DFT results

* Y2NiAuC (P4/mmm): HSE06 density of states within about 0.2 eV of the Fermi energy 0.525 states/eV per atom, G_VRH 47.89 GPa, polycrystalline Young's modulus (Hill) 126.1 GPa, C11 198.8 GPa, C12 46.89 GPa, C13 78.38 GPa
* hexagonal Zr4CuSnC2 (P-6m2): LDA density of states within about 0.2 eV of the Fermi energy 0.669 states/eV per atom